uncovered Ru(0001) vs. NH2/NH-terminated amorphous Si3N4 (4.3 and 4.3 per nm² respectively), initial uptake of bis(ethylcyclopentadienyl)ruthenium after the inhibitor hexamethyldisilazane (100 Pa; a full layer wherever it stays), precursor partial pressure 10 Pa
functional: transition-state theory on optB88-vdW//r2SCAN+rVV10 (no better than guessing on published processes)
remark: r2SCAN+rVV10 missed its lab check on sticking probabilities; first steps on ideal surfaces, not a film's selectivity; one patch of a glass that a learned potential made; the slab has a lower form; this approach missed its lab check on selectivity; uptake on Ru(0001) is rough; uptake on Si3N4 is rough
log10 of the uptake rate on Ru(0001) over that on Si3N4 (150 °C): 13.0
log10 of the uptake rate on Ru(0001) over that on Si3N4 (250 °C): 10.5
log10 of the uptake rate on Ru(0001) over that on Si3N4 (350 °C): 8.8